Calculated properties

HSE gives SrCu2Se2 (space group I4/mmm) a calculated min. direct gap of 1.732 eV.
r²SCAN predicts that K3NbO4 (space group I4/mmm) (remark: doubtful) has an electron effective mass of 0.50 mₑ.
Stillinger-Weber (force field) predicts that Hg7SeTe6 (space group R3m) (remark: without LO-TO splitting) has a highest optical phonon frequency at Γ of 200 cm-1.
LDA gives KNaLi2Se2 (space group P4mm) an electron effective mass of 0.25 mₑ.
GFN1-xTB (tight binding) predicts that hcp Ir (biaxially strained by +3.6% in the (11-20) plane, cell otherwise fixed) has a lowest optical phonon frequency at Γ (imaginary shown as negative) of 22.69 cm-1.
GGA-PBEsol predicts that W2RuNi (space group Pmm2) (under uniaxial strain of +1% in the [001] direction) (remark: without LO-TO splitting) has a highest optical phonon frequency at Γ of 239 cm-1.
PET-MAD-S 1.6+D3(BJ) (machine-learned potential) predicts that GaClBrI (space group P21/m) has a B0 of 7 GPa.
HISS gives AgLiCdO2 (space group C2/m) (fixed NaLiCdO2 cell) a calculated min. direct gap of 1.999 eV.
HSEsol gives ReSi (space group P213) a near-Fermi-level density of states (DOS, window half-width ≈ 0.2 eV) of 0.455 states/eV per atom.
GAM gives Y6InSnC2 (space group Fm-3m) (remark: without LO-TO splitting) a highest optical phonon frequency at Γ of 427 cm-1.
vdW-DF-cx predicts that SrCa2LaNi (space group P4/mmm) (-2.25% biaxial strain in the (100) plane, other dimensions held) has a calculated Eg of 0.0 eV.
MACE-MPA-0 (machine-learned potential) predicts that Sc2InAlN4 (space group R3m) has an enthalpy of formation of -1.1 eV/atom.
GGA-PBEsol predicts that In3Al2NSb4 (space group Imm2) has a near-Fermi-level density of states (DOS, window half-width ≈ 0.2 eV) of 0.090 states/eV per atom.
EAM (force field) gives PdAg3 (space group I4/mmm) a volume of 16 Å3/atom.
r²SCAN gives Zr4C2SbS (space group P-6m2) a volume of 17 Å3/atom.
MACE-MPA-0 (machine-learned potential) predicts that Mg3Sc2Os (space group P4/mmm) has a volume of 21 Å3/atom.
HSE predicts that Na2Al2SSe3 (space group C2) (fixed Ag2Al2SSe3 cell) has a calculated Eg of 4.3 eV.
AM05 gives SrLa2Ga3 (space group P4/mmm) a volume of 27 Å3/atom.
HSE predicts that CsBa2O6At (space group R-3) has an electron effective mass of 0.70 mₑ.
GGA-PBEsol gives BaWF6 (space group Fm-3m) (under uniaxial strain of -2% in the [001] direction) a calculated Eg of 0.0 eV.
HLE16 predicts that Al3AsSb2 (space group I-4m2) (biaxially strained by -3.6% in the (001) plane, cell otherwise fixed) has a calculated min. direct gap of 1.609 eV.
DD-r2SCANH predicts that Zn4TeS3 (space group Pm) (remark: doubtful: the cells may differ in a second way, such as a distortion that only some of them made, so their differences needn't come from the stated change) has a calculated Eg of 2.5 eV.
PET-OMAD-S (machine-learned potential) gives Hf3TaAl2 (space group P-3m1) a volume of 19 Å3/atom.
HSE gives Cu2Al2SeS3 (space group C2) an enthalpy of formation of -0.9 eV/atom.